According to rigid-ion Morse (force field), Zr$_{2}$TiSiO$_{8}$ (space group Cmm2, no. 35) (remark: without LO-TO splitting) has a maximum zone-center phonon frequency (no LO-TO splitting) of 987 1/cm.

At the PET-MAD-S 1.6 (machine-learned potential) level, Y$_{2}$Ga$_{3}$N$_{5}$ (space group Immm, no. 71) (remark: without LO-TO splitting) shows a maximum zone-center phonon frequency (no LO-TO splitting) of 683 1/cm.